Within MACE-MPA-0 (machine-learned potential), monoclinic Rb4Hg2O [#12] (remark: doubtful: it relaxed to a cell whose proportions differ from the given one's by over 8%) is found to have a formation energy of -0.56 eV per atom. A Cu dopant on a Mo site (Cu_Mo) in 2H-moly disulfide [#194] (25% Cu-doped) was studied in HSE06+D3(BJ) (remark: doubtful), where its net spin moment of the cell equals 0.200 μB and its largest spin moment on one atom equals 0.053 μB. a (100)-oriented monoclinic GaAlP2 surface [#12] (19.3-Å-thick slab) was studied in DFT-LDA, where its electron affinity equals 4.26 eV. A neutral Zn vacancy in Pt5ZnAl2 [Cmmm] (32-atom cell, from the pure elements) was studied in DFT (PBEsol), where its formation energy equals 2.10 eV. A Zr dopant on a Sc site (Zr_Sc) (14-fold site) in orthorhombic Mg5Sc3 [#65] (1 out of 12) was studied in r2SCAN meta-GGA, where its substitution energy equals 0.33 eV. rhombohedral Cd4Al3GaAs4S4 [#160] was studied in HSE06 hybrid DFT, where its density equals 4.452 g/cm³, its mean distance to the nearest neighbour equals 2.406 Å, its lattice constant a equals 8.126 Å, its lattice constant c equals 20.12 Å, its mean distance from Ga to its 4 nearest neighbours equals 2.436 Å and its mean distance from Al to its 4 nearest neighbours equals 2.422 Å. L12 Pd3Cu was studied in r2SCAN meta-GGA (remark: doubtful), where its mean Fermi velocity equals 3.432 10⁵ m/s. A Ta dopant on a Ca site (Ta_Ca) (next to 3 Ga, 7 In and 3 Pt) in monoclinic Ca2Pt2In3Ga [#8] (1 out of 8) was studied in r2SCAN meta-GGA, where its lattice constant a equals 10.40 Å, its lattice constant b equals 4.394 Å, its lattice constant c equals 7.430 Å, its mean distance from the doped site to its 13 nearest neighbours equals 3.193 Å and its change in volume per atom equals -2.459 %.